Simulation summary

crystal  symmetry  method  result  measured
CsAs3O4Cl2  P1  r2SCANh  computed smallest direct gap 4.55 eV; theoretical density 3.27 g/cm³  -
Rb2Mn4AuAs3  P4/mmm  r2SCAN+rVV10  formation energy from the elements -0.5 eV atom⁻¹  -
RuOF3  C2  DFT (r2SCAN)  theoretical density 4.68 g/cm³; formation energy ΔEcp relative to the most competing phases -20 meV/atom; cohesion energy 4.06 eV atom⁻¹  -
RuVO5  Cmcm  r2SCAN+U  total magnetic moment per atom 0.0 μB per atom  -
Ca2Mn(PO4)2·2H2O  P-1  r2SCAN+U+rVV10  formation energy from the elements -2.4 eV atom⁻¹  -
RhPb2  Cmce  DFT (r2SCAN)  G 31 GPa; E-modulus 82 GPa  -
LuInSe2  R-3m  rev-vdW-DF2  formation energy from the elements -1.3 eV atom⁻¹  -
C14 ScMn2  -  DFT-PBE  total magnetic moment per atom 0.0 μB per atom  -
AgNO3  R3c  DFT (r2SCAN)  formation energy from the elements -0.3 eV atom⁻¹  AgNO3 (Pbca): formation enthalpy -124.4 kJ/mol, or -0.2579 eV/atom (298 K)
Mn2SnSeS3  Amm2  DFT (r2SCAN)  largest local moment 4.33 μ_B; saturation magnetisation μ_0M_s 0.00 T; energy of the lowest non-ferromagnetic order relative to the ferromagnetic state -88 meV per magnetic atom  -
NaBeN  P4_2/mmc  r2SCAN+rVV10  average volume per atom 12 Å³ per atom  -
Pt4AlSi  P4/nmm  DFT-PBEsol  formation energy from the elements -0.8 eV atom⁻¹  -